Compound; Symmetry; Case; Theory; Result
W3NiP4; R3m; no spin; r2SCAN; "density 10.78 g/cm³; cohesive energy 5.63 eV/atom; states at Fermi level 0.379 per eV per atom"
LaYO3; R3c; -; PBE; "density 5.73 g/cm³; energy above competing phases 40 meV/atom; cohesive energy 7.02 eV/atom"
Ir3Zr3Hf2H; P63/mcm, no. 193; -; PBEsol, quasi-harmonic to first order; "mean linear thermal expansion at 300 K by PBEsol 9.7 10⁻⁶/K; mean linear thermal expansion from 300 to 1000 K by PBEsol 10.5 10⁻⁶/K; mean Grüneisen parameter at 300 K by PBEsol 2.20; thermal pressure coefficient at 300 K by PBEsol 5.07 MPa/K"
Mg2BaF6; P4/mmm, no. 123; -; HSE06; calculated band gap 9.64 eV